Relaxed structures from a DFT study of Hf on Si's site near the interface of HfO2 on Si(001)

They can include metastable forms and reference structures, such as a clean host or a free molecule. Learned potentials proposed many of the starting structures, and made any amorphous part.

A periodic cell (H4Hf40O90Si103, charge -4), relaxed in r2SCAN:
237
Lattice="10.8885 0 0 0 10.8885 0 -0.3885 -0.5417 31.6355" pbc="T T T"
Si 6.116 7.842 0.132
O 1.267 9.171 0.124
O 1.188 4.037 0.293
Si 10.831 10.154 0.381
Si 5.37 10.668 0.352
Si 2.412 2.965 0.543
Si -0.001 5.094 0.717
Si 2.337 8.069 0.677
Si 7.473 3.071 0.838
Si 5.94 4.94 0.797
Hf 8.518 8.967 1.434
Si 1.205 1.085 1.659
Si 4.021 9.276 1.766
Si 6.49 1.235 1.89
Si 4.001 4.038 1.949
Si 9.372 3.849 1.99
Si 7.126 6.724 2.025
Si 1.098 6.656 2.058
Si 10.451 8.077 3.139
Si 2.588 10.695 3.134
Si 10.805 2.426 3.172
Si 5.425 7.968 3.199
Si 7.934 10.783 3.225
Si 5.159 2.54 3.329
Si 2.587 5.334 3.313
Si 8.121 5.166 3.467
Si 1.133 9.33 4.478
Si 3.844 1.138 4.645
Si 9.377 1.181 4.583
Si 1.216 3.88 4.583
Si 3.982 6.685 4.62
Si 6.645 9.388 4.624
Si 6.628 3.845 4.677
Si 9.44 6.639 4.713
Si 2.542 8.035 5.913
Si 10.728 10.692 5.93
Si 2.537 2.546 5.996
Si 8.024 2.517 6.001
Si 10.784 5.249 6.008
Si 5.292 5.279 5.995
Si 8.012 8.013 5.984
Si 5.269 10.714 5.993
Si 1.155 1.195 7.329
Si 9.382 3.914 7.339
Si 1.251 6.64 7.345
Si 6.649 6.67 7.341
Si 3.892 9.363 7.327
Si 6.654 1.17 7.366
Si 3.919 3.919 7.356
Si 9.373 9.365 7.351
Si 2.547 -0.147 8.667
Si 5.301 2.566 8.706
Si 10.718 2.567 8.709
Si 2.587 5.295 8.738
Si 8.035 5.312 8.666
Si 5.263 8.014 8.692
Si 10.748 8.005 8.694
Si 8.012 10.714 8.735
Si 3.893 1.208 10.045
Si 6.675 3.977 10.026
Si 1.219 9.387 10.047
Si 9.366 1.228 10.079
Si 1.192 3.933 10.083
Si 9.382 6.648 10.068
Si 3.951 6.663 10.099
Si 6.611 9.369 10.079
Si -0.122 -0.119 11.384
Si 5.237 -0.133 11.411
Si 2.561 2.57 11.426
Si 8.029 2.652 11.387
Si -0.137 5.317 11.446
Si 5.331 5.294 11.422
Si 2.579 8.045 11.41
Si 7.973 7.983 11.395
Si 9.363 9.397 12.634
Si 6.574 1.347 12.659
Si 1.207 1.227 12.827
Si 3.959 3.926 12.756
Si 9.384 3.974 12.828
Si 6.651 6.636 12.843
Si 1.272 6.669 12.785
Si 3.895 9.399 12.828
Si 7.997 -0.031 13.784
Si 10.712 8.066 13.955
Si 5.282 2.613 14.148
Si 2.682 5.317 14.093
Si 2.556 -0.109 14.212
Si -0.102 2.646 14.18
Si 8.023 5.296 14.223
Si 5.248 8.004 14.151
Si 6.688 9.551 15.151
Si 9.232 1.251 15.282
Si 9.492 6.715 15.413
Si 1.114 9.356 15.435
Si 1.33 4.039 15.526
Si 3.97 1.243 15.588
Si 6.602 3.955 15.609
Si 3.946 6.635 15.633
Si 8.145 8.31 16.391
Si 10.332 10.557 16.521
Si 2.004 7.549 16.614
Si 5.575 -0.051 16.724
Si 7.697 2.233 16.75
Si 0.36 5.828 16.678
Si 2.931 2.931 16.873
Si 5.162 5.149 17.08
O 9.192 9.452 17.209
O 6.654 1.059 17.345
O 7.038 7.602 17.33
O 4.057 3.966 17.621
H 8.418 2.784 17.928
O 10.593 0.415 17.996
H 2.215 7.989 18.015
O 5.022 9.861 17.967
O -0.024 5.403 18.207
O 2.356 2.337 18.303
O 5.744 5.739 18.513
Hf 5.968 8.011 18.947
Hf 9.195 10.266 19.267
Hf 0.964 1.418 19.42
O 7.673 9.031 19.386
O 1.67 10.328 19.546
O 3.908 7.931 19.565
Hf 3.681 10.037 19.686
O 10.56 2.871 19.77
O 8.579 6.197 19.848
O 8.068 0.946 19.874
O 4.308 1.109 19.91
Hf 10.11 4.899 19.939
O 5.943 3.051 20.034
Hf 3.897 3.215 20.112
O 10.077 8.801 20.303
O 2.457 4.613 20.447
Hf 6.808 5.003 20.397
O 8.481 3.814 20.605
O 5.468 9.807 20.637
O 6.494 7.162 20.686
O 10.465 0.421 20.765
Hf 6.228 0.976 20.764
O 2.055 2.021 21.04
O 4.793 5.118 21.016
Hf 3.337 6.68 21.112
Hf 8.338 7.901 21.138
Hf 9.196 2.06 21.352
O 0.333 5.344 21.527
Hf 0.847 9.648 21.465
O 1.511 7.712 21.553
O 2.945 10.129 21.633
O 7.622 9.981 21.865
O 7.307 2.012 22.184
O 4.001 2.964 22.192
Hf 1.659 3.877 22.25
O 4.426 7.73 22.298
O 9.138 6.433 22.411
O -0.245 2.9 22.532
O 6.891 4.999 22.457
O 5.22 0.572 22.634
Hf 3.178 0.961 22.704
Hf 5.677 9.216 22.719
O 3.019 5.505 22.91
O 10.199 8.818 22.867
Hf 0.166 6.841 22.984
O 1.057 -0.146 23.237
Hf 4.995 4.593 23.179
O 7.386 8.031 23.182
O 9.207 0.848 23.407
O 2.02 2.355 23.662
Hf 8.607 9.827 23.698
Hf 7.84 6.071 23.981
Hf 0.192 1.579 24.079
Hf 6.811 1.583 24.115
O 0.863 5.127 24.057
O 1.653 7.823 24.314
O 5.951 3.328 24.385
O 6.683 10.454 24.384
O 3.27 -0.091 24.486
O 5.729 6.076 24.451
O 4.912 8.737 24.688
O 9.955 6.739 24.832
Hf 2.613 6.08 24.946
O 3.681 4.354 25.088
O 8.543 4.531 25.246
Hf 1.633 9.68 25.235
O 0.222 2.967 25.523
O 5.178 1.435 25.649
O 7.664 7.206 25.718
O 8.844 9.739 25.698
O 0.712 0.511 25.782
O 7.993 1.645 25.794
Hf 10.535 4.925 25.788
Hf 4.729 10.395 25.891
Hf 5.678 7.378 25.98
Hf 4.435 3.125 26.427
O 3.69 6.936 26.457
O 1.443 5.777 26.561
Hf 9.397 7.872 26.551
O 0.315 8.819 26.657
O 3.008 9.615 26.755
Hf 7.817 3.43 26.929
O 5.979 4.318 26.964
O 6.198 9.319 26.973
Hf 7.998 -0.012 27.306
O 2.505 2.825 27.306
Hf 0.501 1.949 27.351
O 9.824 3.513 27.388
O 9.908 6.118 27.524
O 9.807 0.617 27.863
O 6.198 6.869 27.899
O 4.49 0.378 27.951
O 7.107 1.832 28.067
Hf 2.465 6.798 28.157
O 8.871 8.975 28.206
O 1.435 0.336 28.507
Hf -0.08 9.821 28.648
O 4.674 2.977 28.662
O 3.788 5.407 28.748
O 7.886 4.473 28.771
Hf 3.085 10.066 28.822
O 1.626 8.567 28.945
Hf 5.96 5.144 29.011
O 4.268 8.422 29.026
Hf 6.24 8.555 29.047
O 6.892 -0.362 29.115
O 0.599 3.071 29.096
Hf 10.208 4.734 29.053
Hf 2.601 3.685 29.172
O 1.289 5.465 29.166
Hf 5.628 1.28 29.297
O 6.506 6.87 30.303
O 10.31 10.191 30.473
O 4.375 -0.057 30.58
O 2.789 2.425 30.718
O 5.393 4.44 30.801
H 7.221 2.163 30.973
O 9.84 5.093 30.959
H 2.524 6.815 31.133
O 6.176 9.072 31.35

A periodic cell (H4Hf40O90Si103, charge -3, net moment 1 μB), relaxed in r2SCAN:
237
Lattice="10.8885 0 0 0 10.8885 0 -0.3885 -0.5417 31.6355" pbc="T T T"
Si 6.055 7.81 0.041
O 1.278 9.199 0.128
O 1.186 4.062 0.28
Si 10.839 10.173 0.389
Si 5.403 10.655 0.41
Si 2.379 2.957 0.547
Si -0.002 5.121 0.705
Si 2.335 8.087 0.686
Si 7.469 3.054 0.832
Si 5.883 4.855 0.804
Hf 8.541 9.017 1.45
Si 1.167 1.115 1.658
Si 3.975 9.329 1.802
Si 6.512 1.234 1.927
Si 9.353 3.9 1.974
Si 3.961 4.005 1.959
Si 6.929 6.699 1.982
Si 1.097 6.674 2.059
Si 10.476 8.13 3.128
Si 2.561 10.753 3.141
Si 10.772 2.466 3.17
Si 5.356 8 3.224
Si 7.969 10.793 3.238
Si 5.171 2.558 3.33
Si 2.581 5.347 3.301
Si 8.126 5.277 3.424
Si 1.127 9.374 4.484
Si 3.843 1.175 4.647
Si 9.365 1.219 4.597
Si 1.203 3.907 4.572
Si 6.63 3.92 4.638
Si 3.943 6.705 4.632
Si 6.643 9.411 4.611
Si 9.45 6.707 4.701
Si 2.523 8.068 5.915
Si 10.722 10.734 5.931
Si 2.531 2.582 5.985
Si 8.014 2.579 5.976
Si 5.284 5.317 5.983
Si 10.776 5.286 5.984
Si 8.006 8.053 5.974
Si 5.264 10.74 5.975
Si 1.157 1.23 7.322
Si 6.643 1.215 7.335
Si 3.912 3.953 7.342
Si 9.375 3.957 7.323
Si 1.232 6.672 7.335
Si 6.645 6.702 7.328
Si 3.889 9.393 7.314
Si 9.365 9.404 7.339
Si 2.546 -0.116 8.655
Si 8.003 -0.129 8.71
Si 5.29 2.597 8.69
Si 10.713 2.604 8.69
Si 2.578 5.327 8.72
Si 8.028 5.344 8.655
Si 5.258 8.045 8.676
Si 10.733 8.037 8.683
Si 3.889 1.238 10.034
Si 6.667 4.004 10.01
Si 1.214 9.416 10.03
Si 9.361 1.262 10.058
Si 1.187 3.963 10.067
Si 3.945 6.692 10.08
Si 9.371 6.679 10.057
Si 6.606 9.404 10.057
Si -0.127 -0.088 11.369
Si 5.234 -0.107 11.401
Si 2.554 2.599 11.416
Si 8.024 2.678 11.375
Si 5.321 5.321 11.408
Si 10.741 5.342 11.433
Si 7.962 8.015 11.384
Si 2.572 8.073 11.397
Si 6.576 1.367 12.649
Si 9.359 9.424 12.619
Si 3.951 3.954 12.747
Si 1.202 1.253 12.816
Si 9.378 3.997 12.818
Si 1.262 6.695 12.767
Si 6.641 6.661 12.83
Si 3.891 9.421 12.815
Si 7.995 -0.009 13.792
Si 10.705 8.088 13.954
Si 5.278 2.634 14.141
Si 2.671 5.342 14.094
Si 5.239 8.025 14.148
Si 2.551 -0.088 14.205
Si -0.109 2.667 14.177
Si 8.015 5.316 14.216
Si 6.687 9.562 15.151
Si 9.234 1.27 15.29
Si 9.485 6.729 15.411
Si 1.115 9.373 15.432
Si 1.325 4.052 15.524
Si 3.967 1.258 15.58
Si 6.599 3.972 15.606
Si 3.938 6.66 15.634
Si 8.137 8.319 16.402
Si 10.332 10.569 16.531
Si 1.997 7.569 16.627
Si 5.568 -0.042 16.731
Si 0.354 5.839 16.688
Si 7.691 2.249 16.761
Si 2.927 2.938 16.879
Si 5.157 5.162 17.085
O 9.19 9.461 17.207
O 6.647 1.072 17.342
O 7.023 7.614 17.328
O 4.051 3.978 17.612
H 8.403 2.8 17.944
O 10.594 0.416 18.005
H 2.197 8.005 18.03
O 5.017 9.867 17.966
O -0.018 5.406 18.213
O 2.359 2.332 18.303
O 5.744 5.743 18.515
Hf 5.97 8.008 18.967
Hf 9.206 10.254 19.279
Hf 0.974 1.409 19.431
O 7.688 9.015 19.39
O 1.672 10.316 19.547
O 3.909 7.917 19.566
Hf 3.68 10.024 19.691
O 10.569 2.861 19.776
O 8.583 6.183 19.845
O 8.075 0.933 19.872
O 4.314 1.093 19.914
Hf 10.115 4.887 19.946
O 5.953 3.036 20.028
Hf 3.909 3.2 20.128
O 10.091 8.784 20.305
Hf 6.816 4.989 20.399
O 2.464 4.594 20.454
O 8.49 3.801 20.61
O 5.478 9.783 20.628
O 6.502 7.149 20.695
O 10.473 0.407 20.772
Hf 6.236 0.957 20.763
O 2.064 2.003 21.048
O 4.801 5.097 21.017
Hf 3.341 6.659 21.116
Hf 8.351 7.884 21.144
Hf 9.204 2.046 21.357
O 0.34 5.324 21.532
Hf 0.852 9.627 21.471
O 1.518 7.692 21.559
O 2.951 10.111 21.636
O 7.632 9.96 21.866
O 7.314 1.992 22.179
O 4.017 2.936 22.198
Hf 1.661 3.854 22.256
O 4.431 7.71 22.299
O 9.146 6.409 22.409
O -0.24 2.876 22.543
O 6.899 4.985 22.454
O 5.231 0.544 22.634
Hf 3.189 0.938 22.712
Hf 5.687 9.191 22.716
O 3.03 5.477 22.915
O 10.201 8.792 22.866
Hf 0.172 6.818 22.989
O 1.063 -0.177 23.247
Hf 5.009 4.563 23.181
O 7.396 8.01 23.186
O 9.208 0.829 23.416
O 2.027 2.329 23.666
Hf 8.614 9.804 23.703
Hf 7.851 6.047 23.982
Hf 0.202 1.549 24.088
Hf 6.827 1.561 24.111
O 0.868 5.096 24.058
O 1.657 7.792 24.322
O 5.987 3.31 24.373
O 5.732 6.05 24.45
O 6.691 10.43 24.394
O 3.279 -0.116 24.494
O 4.919 8.718 24.685
O 9.959 6.707 24.833
Hf 2.619 6.042 24.943
O 3.692 4.316 25.098
O 8.547 4.501 25.247
Hf 1.65 9.65 25.245
O 0.24 2.933 25.538
O 5.183 1.423 25.644
O 7.667 7.182 25.719
O 8.866 9.711 25.701
O 0.725 0.477 25.791
O 8.004 1.612 25.799
Hf 10.534 4.885 25.787
Hf 4.75 10.378 25.886
Hf 5.676 7.349 25.968
Hf 4.427 3.091 26.45
O 3.684 6.913 26.451
Hf 9.407 7.841 26.548
O 1.442 5.735 26.559
O 0.333 8.779 26.673
O 3.034 9.59 26.765
Hf 7.815 3.397 26.927
O 5.974 4.281 26.966
O 6.219 9.296 26.969
Hf 8.016 -0.037 27.305
O 2.519 2.787 27.338
Hf 0.507 1.913 27.365
O 9.818 3.474 27.391
O 9.91 6.081 27.522
O 9.825 0.574 27.868
O 6.191 6.825 27.882
O 4.506 0.369 27.957
O 7.123 1.795 28.071
Hf 2.437 6.752 28.137
O 8.869 8.929 28.21
O 1.448 0.296 28.521
O 4.704 2.968 28.712
O 3.775 5.38 28.727
Hf -0.063 9.783 28.659
O 7.871 4.438 28.779
Hf 3.112 10.03 28.82
Hf 5.944 5.106 28.999
O 1.658 8.532 28.953
Hf 6.303 8.526 29.005
O 6.921 -0.397 29.133
O 0.595 3.042 29.103
Hf 10.197 4.704 29.053
O 4.34 8.436 29.063
Hf 2.596 3.66 29.195
O 1.281 5.432 29.174
Hf 5.649 1.245 29.309
O 6.534 6.863 30.285
O 10.292 10.176 30.472
O 4.454 -0.084 30.617
O 2.775 2.39 30.733
O 5.33 4.517 30.829
O 9.83 5.11 30.948
H 7.228 2.164 30.966
H 2.537 6.84 31.145
O 6.231 8.996 31.509

A periodic cell (H4Hf40O90Si103, charge -2), relaxed in r2SCAN:
237
Lattice="10.8885 0 0 0 10.8885 0 -0.3885 -0.5417 31.6355" pbc="T T T"
Si 7.567 8.08 0.075
O 1.356 4.231 0.21
Si 0.94 10.37 0.387
Si 5.471 10.613 0.438
Si 2.553 3.141 0.53
Si 0.137 5.262 0.636
Si 2.801 8.294 0.564
Si 7.588 3.163 0.709
Si 5.913 4.889 0.724
Hf 9.525 9.582 1.067
Si 1.458 1.383 1.667
Si 6.686 1.29 1.779
Si 1.287 6.939 1.806
Si 9.461 4.034 1.879
Si 6.781 6.734 1.878
Si 4.092 4.103 1.956
Si 4.138 9.485 2.008
Si 8.167 10.781 3.005
Si 10.826 2.574 3.104
Si 10.72 8.272 3.055
Si 2.692 0.019 3.199
Si 5.331 2.603 3.231
Si 2.691 5.529 3.165
Si 8.192 5.462 3.256
Si 5.453 8.07 3.291
Si 1.302 4.049 4.445
Si 9.433 1.261 4.484
Si 6.746 4.039 4.52
Si 1.255 9.505 4.492
Si 6.817 9.532 4.524
Si 4.005 1.315 4.641
Si 4.011 6.785 4.627
Si 9.551 6.847 4.558
Si 5.389 -0.07 5.917
Si 10.788 -0.045 5.888
Si 2.625 2.721 5.9
Si 8.114 2.662 5.865
Si -0.039 5.399 5.868
Si 5.37 5.38 5.92
Si 8.13 8.15 5.902
Si 2.622 8.163 5.904
Si 1.25 1.343 7.241
Si 9.462 4.046 7.224
Si 6.739 6.784 7.243
Si 6.74 1.316 7.266
Si 3.996 4.043 7.299
Si 1.291 6.76 7.274
Si 3.995 9.491 7.271
Si 9.453 9.494 7.297
Si 2.625 -0.026 8.591
Si -0.1 2.695 8.617
Si 5.357 2.661 8.636
Si 8.098 5.413 8.581
Si -0.093 8.109 8.641
Si 5.345 8.116 8.616
Si 8.078 -0.041 8.654
Si 2.641 5.41 8.662
Si 3.954 1.309 9.993
Si 9.434 1.347 9.996
Si 1.25 4.038 10.017
Si 6.73 4.073 9.952
Si 9.425 6.743 10.006
Si 4.009 6.769 10.02
Si 1.281 9.498 9.969
Si 6.674 9.481 10.006
Si -0.076 -0.022 11.319
Si 8.075 2.734 11.327
Si 2.626 8.142 11.344
Si 8.011 8.071 11.341
Si 5.281 -0.053 11.365
Si 2.605 2.661 11.375
Si -0.107 5.399 11.39
Si 5.366 5.38 11.357
Si 6.627 1.417 12.616
Si 9.404 9.485 12.576
Si 3.992 4.016 12.714
Si 1.298 6.763 12.715
Si 1.246 1.31 12.779
Si 9.415 4.046 12.781
Si 6.676 6.715 12.79
Si 3.929 9.474 12.784
Si 8.024 0.026 13.789
Si -0.155 8.138 13.938
Si 5.305 2.675 14.125
Si 2.691 5.393 14.072
Si 5.26 8.062 14.125
Si 2.576 -0.048 14.188
Si -0.086 2.705 14.152
Si 8.036 5.354 14.19
Si 6.704 9.588 15.142
Si 9.269 1.301 15.287
Si 9.501 6.765 15.389
Si 1.135 9.413 15.436
Si 1.341 4.089 15.501
Si 3.986 1.29 15.572
Si 6.621 4.01 15.601
Si 3.951 6.702 15.623
Si 8.128 8.327 16.413
Si 2.007 7.6 16.639
Si 10.325 10.581 16.563
Si 5.575 -0.032 16.748
Si 0.354 5.858 16.698
Si 7.708 2.274 16.763
Si 2.918 2.955 16.885
Si 5.155 5.183 17.096
O 9.175 9.47 17.213
O 6.668 1.087 17.324
O 6.998 7.617 17.311
O 4.043 3.998 17.594
O 10.554 0.418 18.036
H 8.409 2.812 17.957
H 2.211 8.027 18.043
O 5.024 9.878 17.98
O -0.042 5.407 18.207
O 2.319 2.344 18.29
O 5.723 5.752 18.535
Hf 5.963 7.98 18.989
Hf 9.167 10.248 19.319
O 7.67 8.979 19.394
Hf 0.954 1.406 19.451
O 3.906 7.917 19.593
O 1.658 10.315 19.557
Hf 3.669 10.021 19.721
O 10.53 2.844 19.792
O 8.013 0.914 19.919
O 4.282 1.096 19.909
Hf 10.07 4.866 19.943
O 8.534 6.15 19.85
O 5.922 3.034 20.064
Hf 3.871 3.197 20.176
O 10.071 8.766 20.311
O 2.425 4.584 20.469
Hf 6.789 4.971 20.467
O 8.457 3.779 20.659
O 6.475 7.137 20.742
O 5.466 9.803 20.671
O 10.438 0.395 20.785
Hf 6.177 0.979 20.806
O 2.028 1.993 21.069
O 4.764 5.086 21.059
Hf 3.319 6.663 21.154
Hf 8.33 7.875 21.185
Hf 9.161 2.021 21.4
O 0.285 5.31 21.528
Hf 0.823 9.608 21.485
O 1.49 7.669 21.587
O 2.918 10.097 21.655
O 7.672 9.864 21.866
O 3.981 2.901 22.218
O 7.268 1.958 22.252
Hf 1.6 3.841 22.262
O 9.083 6.366 22.431
O 4.389 7.711 22.351
O 6.844 4.894 22.527
O 10.603 2.864 22.569
O 5.164 0.516 22.687
Hf 3.123 0.896 22.778
Hf 5.679 9.176 22.755
O 2.973 5.457 22.927
O 10.18 8.754 22.868
Hf 0.111 6.794 23.001
O 1.025 -0.173 23.247
Hf 4.929 4.525 23.231
O 7.364 7.968 23.259
O 9.196 0.8 23.436
O 1.983 2.33 23.686
Hf 8.608 9.781 23.736
Hf 7.795 6.003 24.02
Hf 0.165 1.537 24.113
O 0.796 5.071 24.063
Hf 6.757 1.491 24.177
O 6.719 10.386 24.321
O 1.56 7.774 24.363
O 5.777 3.193 24.474
O 5.67 6.022 24.466
O 3.166 -0.119 24.596
O 4.876 8.76 24.741
O 9.879 6.677 24.859
Hf 2.544 6.023 24.951
O 3.614 4.314 25.116
O 8.495 4.426 25.275
Hf 1.532 9.605 25.327
O 0.214 2.898 25.58
O 8.751 9.625 25.75
O 0.592 0.433 25.827
O 5.168 1.289 25.822
O 7.957 1.536 25.84
Hf 10.482 4.837 25.798
O 7.586 7.066 25.809
Hf 5.607 7.342 25.976
Hf 4.533 10.31 26.059
Hf 4.423 3.065 26.415
O 3.626 6.912 26.421
O 1.387 5.706 26.569
Hf 9.303 7.769 26.592
O 0.184 8.792 26.747
O 2.832 9.525 26.87
Hf 7.789 3.305 26.982
O 5.975 4.236 26.975
O 6.105 9.259 27.038
O 2.476 2.67 27.321
Hf 7.916 -0.118 27.363
Hf 0.441 1.838 27.409
O 9.789 3.394 27.43
O 9.871 6.013 27.535
O 6.019 6.813 27.927
O 9.732 0.481 27.974
O 4.31 0.194 28.14
O 7.04 1.704 28.113
Hf 2.441 6.719 28.134
O 8.795 8.863 28.278
O 3.761 5.277 28.626
O 1.292 0.176 28.697
O 4.67 2.883 28.668
Hf -0.198 9.642 28.721
O 7.849 4.366 28.801
O 1.454 8.38 28.95
Hf 5.953 5.083 28.974
O 0.588 2.978 29.13
Hf 2.597 3.604 29.136
Hf 10.219 4.663 29.052
O 4.086 8.251 29.076
Hf 6.074 8.475 29.094
Hf 2.92 9.908 29.13
O 6.82 -0.478 29.197
O 1.295 5.378 29.18
Hf 5.525 1.163 29.338
O 6.851 6.861 30.22
O 4.377 -0.178 30.692
O 2.889 2.384 30.715
O 5.249 4.625 30.786
O 10.254 9.816 30.807
H 7.366 2.308 30.855
O 9.851 5.163 30.916
H 3.152 6.941 31.193
O 1.941 9.192 31.321
O 6.008 8.836 31.373

A periodic cell (H4Hf40O90Si103, charge -2), relaxed in r2SCAN:
237
Lattice="10.8885 0 0 0 10.8885 0 -0.3885 -0.5417 31.6355" pbc="T T T"
O 1.354 9.179 0.145
O 1.229 4.064 0.293
Si 5.351 10.594 0.338
Si 2.418 2.947 0.535
Si 10.865 10.07 0.484
Si 7.506 3.1 0.729
Si 5.882 4.891 0.731
Si 0.036 5.115 0.698
Si 2.452 8.11 0.696
Si 1.18 1.117 1.65
Si 6.568 1.226 1.778
Si 9.364 3.929 1.945
Si 4.031 3.983 1.938
Si 6.79 6.737 1.896
Si 3.995 9.407 1.878
Si 1.269 6.623 2.027
Hf 8.99 8.612 2.04
Si 8.048 10.794 3.096
Si 2.632 -0.033 3.161
Si 10.793 2.491 3.153
Si 5.372 8.046 3.238
Si 5.301 2.561 3.27
Si 2.692 5.311 3.31
Si 8.138 5.393 3.314
Si 0.135 8.072 3.434
Si 9.395 1.208 4.546
Si 1.253 3.913 4.549
Si 3.955 1.245 4.64
Si 6.719 3.971 4.594
Si 4.007 6.717 4.647
Si 6.727 9.466 4.556
Si 9.502 6.752 4.677
Si 1.406 9.504 4.684
Si 8.096 2.615 5.933
Si -0.056 5.307 5.949
Si 8.073 8.111 5.945
Si 10.771 10.785 5.941
Si 2.602 2.616 5.97
Si 5.362 5.33 5.97
Si 2.697 8.085 6.023
Si 5.348 10.776 5.953
Si 1.229 1.267 7.318
Si 6.713 1.264 7.306
Si 3.971 3.988 7.33
Si 9.444 3.982 7.305
Si 1.279 6.704 7.324
Si 6.724 6.73 7.304
Si 9.424 9.439 7.333
Si 4.032 9.439 7.367
Si 2.616 -0.089 8.647
Si 8.093 5.361 8.634
Si 8.061 -0.089 8.689
Si -0.103 2.643 8.68
Si 5.341 2.622 8.669
Si 2.629 5.355 8.702
Si 5.364 8.07 8.696
Si 10.778 8.064 8.673
Si 3.945 1.268 10.026
Si 9.421 1.296 10.036
Si 6.717 4.029 9.988
Si 9.418 6.7 10.044
Si 1.269 9.444 10.01
Si 1.248 3.995 10.063
Si 3.998 6.722 10.06
Si 6.689 9.438 10.063
Si -0.077 -0.063 11.35
Si 5.282 -0.087 11.391
Si 2.606 2.623 11.409
Si 8.071 2.701 11.355
Si 5.363 5.341 11.389
Si -0.106 5.363 11.421
Si 8.026 8.035 11.385
Si 2.621 8.098 11.379
Si 6.624 1.387 12.637
Si 9.414 9.451 12.612
Si 3.992 3.984 12.739
Si 1.298 6.726 12.746
Si 1.246 1.275 12.803
Si 9.413 4.018 12.804
Si 6.679 6.682 12.815
Si 3.929 9.444 12.803
Si 8.03 0.001 13.797
Si -0.144 8.114 13.965
Si 5.316 2.655 14.14
Si 2.697 5.366 14.09
Si 5.266 8.039 14.139
Si 2.586 -0.071 14.202
Si -0.079 2.682 14.165
Si 8.043 5.329 14.21
Si 6.711 9.57 15.149
Si 9.27 1.285 15.288
Si 9.503 6.745 15.407
Si 1.153 9.393 15.448
Si 1.345 4.067 15.512
Si 3.993 1.279 15.575
Si 6.629 3.993 15.614
Si 3.958 6.683 15.633
Si 8.143 8.322 16.421
Si 2.018 7.579 16.648
Si 10.345 10.576 16.552
Si 5.583 -0.035 16.74
Si 0.365 5.844 16.698
Si 7.719 2.26 16.771
Si 2.933 2.948 16.884
Si 5.166 5.177 17.097
O 9.199 9.465 17.21
O 6.676 1.075 17.331
O 7.013 7.624 17.327
O 4.056 3.991 17.598
O 10.576 0.431 18.017
H 8.428 2.799 17.959
O 5.019 9.88 17.964
H 2.202 7.995 18.057
O -0.017 5.411 18.214
O 2.343 2.341 18.292
O 5.738 5.757 18.528
Hf 5.966 8.011 18.989
Hf 9.19 10.265 19.297
Hf 0.964 1.421 19.442
O 7.682 9.015 19.389
O 1.659 10.324 19.541
O 3.902 7.924 19.568
Hf 3.667 10.031 19.698
O 10.549 2.865 19.776
O 8.563 6.183 19.842
O 8.05 0.937 19.886
O 4.298 1.101 19.906
Hf 10.093 4.889 19.948
O 5.941 3.044 20.036
Hf 3.896 3.209 20.153
O 10.082 8.787 20.301
Hf 6.805 4.993 20.432
O 2.445 4.598 20.455
O 8.475 3.804 20.629
O 5.468 9.79 20.628
O 6.494 7.159 20.722
O 10.456 0.413 20.775
Hf 6.21 0.969 20.774
O 4.783 5.101 21.03
O 2.047 2.009 21.054
Hf 3.316 6.664 21.123
Hf 8.348 7.893 21.165
Hf 9.18 2.046 21.374
O 0.316 5.328 21.528
Hf 0.832 9.627 21.473
O 1.496 7.692 21.56
O 2.928 10.116 21.636
O 7.631 9.934 21.862
O 7.287 1.99 22.198
O 3.999 2.933 22.206
Hf 1.633 3.86 22.26
O 4.407 7.714 22.301
O 9.112 6.396 22.414
O -0.263 2.883 22.547
O 6.876 4.962 22.482
O 5.2 0.537 22.638
Hf 3.16 0.934 22.726
Hf 5.676 9.185 22.718
O 2.997 5.479 22.916
O 10.17 8.784 22.854
Hf 0.139 6.817 22.99
O 1.025 -0.175 23.25
Hf 4.975 4.566 23.195
O 7.382 8.007 23.222
O 9.19 0.833 23.416
O 2.002 2.336 23.669
Hf 8.596 9.809 23.711
Hf 7.826 6.042 24.006
Hf 0.177 1.558 24.096
Hf 6.794 1.552 24.131
O 0.827 5.096 24.057
O 1.604 7.792 24.32
O 5.906 3.286 24.403
O 5.706 6.049 24.448
O 6.675 10.426 24.375
O 3.224 -0.109 24.506
O 4.885 8.729 24.675
O 9.913 6.706 24.836
Hf 2.571 6.048 24.949
O 3.657 4.331 25.102
O 8.521 4.48 25.26
Hf 1.575 9.644 25.254
O 0.221 2.936 25.55
O 5.165 1.392 25.676
O 8.807 9.691 25.709
O 0.665 0.481 25.803
O 7.983 1.594 25.806
Hf 10.511 4.885 25.794
O 7.625 7.139 25.778
Hf 4.67 10.366 25.896
Hf 5.633 7.354 25.959
Hf 4.418 3.096 26.425
O 3.636 6.946 26.423
O 1.411 5.736 26.569
Hf 9.376 7.835 26.564
O 0.283 8.793 26.675
O 2.947 9.598 26.772
Hf 7.815 3.357 26.94
O 5.981 4.254 26.958
O 6.124 9.262 26.983
Hf 7.976 -0.075 27.329
O 2.512 2.756 27.339
Hf 0.468 1.904 27.379
O 9.811 3.475 27.409
O 9.888 6.079 27.534
O 9.767 0.58 27.912
O 6.027 6.802 27.902
O 4.432 0.334 27.97
O 7.081 1.751 28.078
Hf 2.449 6.784 28.15
O 8.85 8.952 28.205
O 1.36 0.295 28.577
O 3.752 5.338 28.648
O 4.716 2.967 28.729
Hf -0.159 9.767 28.735
O 7.856 4.399 28.789
Hf 2.995 10.023 28.827
Hf 5.944 5.075 28.958
O 4.105 8.305 29.003
O 1.532 8.533 28.971
Hf 6.08 8.502 29.014
O 6.835 -0.454 29.134
O 0.589 3.053 29.111
Hf 10.21 4.721 29.058
Hf 2.589 3.663 29.17
O 1.286 5.45 29.198
Hf 5.589 1.203 29.294
O 6.918 6.94 30.175
O 4.324 -0.145 30.581
O 10.184 10.057 30.584
O 2.802 2.39 30.723
O 5.26 4.7 30.806
H 7.332 2.259 30.876
O 9.857 5.125 30.965
H 2.738 6.9 31.176
O 5.946 8.871 31.269
Si 7.188 7.698 31.611
